r2SCAN+rVV10 gives tetragonal MgF2 a formation energy per atom of -3.9 eV atom⁻¹. Measurements on it find a formation enthalpy of -1124.2 kJ/mol (sellaite, 298.15 K).
r2SCAN+rVV10 gives CoIBr in No. 24 a maximum local moment m_max of 2.40 Bohr magnetons, a μ_0M_s of 0.00 T and an energy advantage of parallel spin alignment over the best alternative arrangement of -46 meV per magnetic atom.